RPBE predicts that Au3Cu (Pm-3m, cubic) (remark: not checked against measurements) has an electron-phonon coupling strength λ of 0.234, a λ_tr of 0.239 and an Allen-Dynes logarithmic average phonon frequency of 8.09 meV.
r2SCAN+SOC gives Pd5AgP (P4/mmm) (remark: not checked against measurements) an electron-phonon coupling strength λ of 0.206, a λ_tr (∥ a) of 0.209, a c-axis transport electron–phonon coupling constant of 0.223 and an Allen-Dynes logarithmic average phonon frequency of 14.5 meV.
DFT (PBEsol) predicts that CuAu-type InMg (remark: not checked against measurements) has an electron-phonon coupling strength λ of 0.479, a λ_tr (∥ a) of 0.407, a c-axis transport electron–phonon coupling constant of 0.428 and an Allen-Dynes logarithmic average phonon frequency of 10.4 meV.
r2SCAN+SOC predicts that InLi2Pt (F-43m, cubic) (remark: not checked against measurements) has an electron-phonon coupling strength λ of 0.407, a λ_tr of 0.411 and an Allen-Dynes logarithmic average phonon frequency of 10.4 meV.
RPBE gives L10 GaTi (P4/mmm, tetragonal) (remark: not checked against measurements) an electron-phonon coupling strength λ of 0.351, a λ_tr (∥ a) of 0.342, a c-axis transport electron–phonon coupling constant of 0.562 and an Allen-Dynes logarithmic average phonon frequency of 18.9 meV.
RPBE gives L12 Al3Sc (remark: not checked against measurements) an electron-phonon coupling strength λ of 0.209, a λ_tr of 0.216 and an Allen-Dynes logarithmic average phonon frequency of 27.6 meV.
r2SCAN meta-GGA gives L10 PtZn (remark: not checked against measurements) an electron-phonon coupling strength λ of 0.158, a λ_tr (∥ a) of 0.151, a c-axis transport electron–phonon coupling constant of 0.180 and an Allen-Dynes logarithmic average phonon frequency of 12.0 meV.
RPBE gives L12 MgAg3 (Pm-3m) (remark: not checked against measurements) an electron-phonon coupling strength λ of 0.209, a λ_tr of 0.207 and an Allen-Dynes logarithmic average phonon frequency of 12.1 meV.
DFT (PBEsol) gives alpha-Pt2Si (remark: not checked against measurements) an electron-phonon coupling strength λ of 0.264, a λ_tr (∥ a) of 0.162, a c-axis transport electron–phonon coupling constant of 0.361 and an Allen-Dynes logarithmic average phonon frequency of 11.5 meV.
r2SCAN+SOC gives alpha-MoSi2 (I4/mmm) (remark: not checked against measurements) an electron-phonon coupling strength λ of 0.0885, a λ_tr (∥ a) of 0.0866, a c-axis transport electron–phonon coupling constant of 0.0828 and an Allen-Dynes logarithmic average phonon frequency of 31.4 meV.
RPBE predicts that Cu4MgY (F-43m, cubic) (remark: not checked against measurements) has an electron-phonon coupling strength λ of 0.249, a λ_tr of 0.247 and an Allen-Dynes logarithmic average phonon frequency of 14.7 meV.
RPBE gives bcc W (remark: not checked against measurements) an electron-phonon coupling strength λ of 0.265, a λ_tr of 0.267 and an Allen-Dynes logarithmic average phonon frequency of 18.4 meV. When it is measured, the electron–phonon coupling constant is 0.29 (empirical value).
DFT (PBEsol) predicts that Co2Si2Y (I4/mmm, tetragonal) (remark: not checked against measurements) has an electron-phonon coupling strength λ of 0.190, a λ_tr (∥ a) of 0.202, a c-axis transport electron–phonon coupling constant of 0.212 and an Allen-Dynes logarithmic average phonon frequency of 25.5 meV.
r2SCAN+SOC gives Re2C (P63/mmc) (remark: not checked against measurements) an electron-phonon coupling strength λ of 0.257, a λ_tr (∥ a) of 0.291, a c-axis transport electron–phonon coupling constant of 0.289 and an Allen-Dynes logarithmic average phonon frequency of 30.9 meV.
r2SCAN meta-GGA gives tetragonal Mo5Si3 (I4/mcm) (remark: not checked against measurements) an electron-phonon coupling strength λ of 0.492, a λ_tr (∥ a) of 0.473, a c-axis transport electron–phonon coupling constant of 0.483 and an Allen-Dynes logarithmic average phonon frequency of 22.3 meV.
r2SCAN meta-GGA gives AlZr2 (I4/mcm, tetragonal) (remark: not checked against measurements) an electron-phonon coupling strength λ of 0.548, a λ_tr (∥ a) of 0.553, a c-axis transport electron–phonon coupling constant of 0.592 and an Allen-Dynes logarithmic average phonon frequency of 15.3 meV.
RPBE gives HfRh3 (Pm-3m, cubic) (remark: not checked against measurements) an electron-phonon coupling strength λ of 0.415, a λ_tr of 0.417 and an Allen-Dynes logarithmic average phonon frequency of 16.6 meV.
r2SCAN+SOC gives D022 Al3Hf (Strukturbericht D0_22) (remark: not checked against measurements) an electron-phonon coupling strength λ of 0.213, a λ_tr (∥ a) of 0.226, a c-axis transport electron–phonon coupling constant of 0.209 and an Allen-Dynes logarithmic average phonon frequency of 23.7 meV.
DFT (PBEsol) predicts that NaCl-type LuS (remark: not checked against measurements) has an electron-phonon coupling strength λ of 0.684, a λ_tr of 0.949 and an Allen-Dynes logarithmic average phonon frequency of 11.5 meV.
DFT (PBEsol) predicts that β-LiPb (remark: not checked against measurements; the phonons aren't converged; the lattice has imaginary phonons at 295 K in one or more functionals) has an electron-phonon coupling strength λ of 0.824, a λ_tr of 0.989 and an Allen-Dynes logarithmic average phonon frequency of 6.02 meV.
DFT (PBEsol) gives Ca2MgPd2 (Immm) (remark: not checked against measurements) an electron-phonon coupling strength λ of 0.153, a λ_tr (∥ a) of 0.146, a λ_tr (∥ b) of 0.157, a c-axis transport electron–phonon coupling constant of 0.144 and an Allen-Dynes logarithmic average phonon frequency of 14.0 meV.
RPBE gives delta-Pd2Al3 (P-3m1) (remark: not checked against measurements) an electron-phonon coupling strength λ of 0.213, a λ_tr (∥ a) of 0.222, a c-axis transport electron–phonon coupling constant of 0.200 and an Allen-Dynes logarithmic average phonon frequency of 19.9 meV.
r2SCAN meta-GGA predicts that Al5Ni2Zr (I4/mmm, tetragonal) (remark: not checked against measurements) has an electron-phonon coupling strength λ of 0.206, a λ_tr (∥ a) of 0.240, a c-axis transport electron–phonon coupling constant of 0.197 and an Allen-Dynes logarithmic average phonon frequency of 23.3 meV.
r2SCAN+SOC gives LuRu (Pm-3m, cubic) (remark: not checked against measurements) an electron-phonon coupling strength λ of 0.384, a λ_tr of 0.358 and an Allen-Dynes logarithmic average phonon frequency of 13.0 meV.
RPBE predicts that Al2Pd (Fm-3m, cubic) (remark: not checked against measurements) has an electron-phonon coupling strength λ of 0.417, a λ_tr of 0.409 and an Allen-Dynes logarithmic average phonon frequency of 16.7 meV.
RPBE predicts that CaNi2P2 (I4/mmm, tetragonal) (remark: not checked against measurements) has an electron-phonon coupling strength λ of 0.266, a λ_tr (∥ a) of 0.326, a c-axis transport electron–phonon coupling constant of 0.238 and an Allen-Dynes logarithmic average phonon frequency of 20.8 meV.
r2SCAN meta-GGA gives half-Heusler MgNiSb (remark: not checked against measurements) an electron-phonon coupling strength λ of 0.278, a λ_tr of 0.266 and an Allen-Dynes logarithmic average phonon frequency of 17.4 meV.
DFT (PBEsol) gives Pd2Ta (Immm, orthorhombic) (remark: not checked against measurements) an electron-phonon coupling strength λ of 0.419, a λ_tr (∥ a) of 0.513, a λ_tr (∥ b) of 0.369, a c-axis transport electron–phonon coupling constant of 0.374 and an Allen-Dynes logarithmic average phonon frequency of 12.9 meV.
RPBE gives LuSi (Cmcm) (remark: not checked against measurements) an electron-phonon coupling strength λ of 0.267, a λ_tr (∥ a) of 0.287, a λ_tr (∥ b) of 0.271, a c-axis transport electron–phonon coupling constant of 0.317 and an Allen-Dynes logarithmic average phonon frequency of 18.8 meV.
RPBE gives hexagonal B2Ta (remark: not checked against measurements) an electron-phonon coupling strength λ of 0.998, a λ_tr (∥ a) of 0.935, a c-axis transport electron–phonon coupling constant of 0.997 and an Allen-Dynes logarithmic average phonon frequency of 20.5 meV.
RPBE gives L12 Al3Li (remark: not checked against measurements) an electron-phonon coupling strength λ of 0.390, a λ_tr of 0.351 and an Allen-Dynes logarithmic average phonon frequency of 25.2 meV.
r2SCAN meta-GGA gives Hf2Si (I4/mcm, tetragonal) (remark: not checked against measurements) an electron-phonon coupling strength λ of 0.256, a λ_tr (∥ a) of 0.254, a c-axis transport electron–phonon coupling constant of 0.301 and an Allen-Dynes logarithmic average phonon frequency of 16.8 meV.